Computed values

Calculations on Sr4CoP3 (strontium cobalt phosphide) (P2_1/m) with r2SCAN yield a formation energy per atom of -1.02 eV atom⁻¹.
With r2SCAN, we obtain for MgB12H9(001) (P1) a surface energy per unit area of 0.55 J/m2.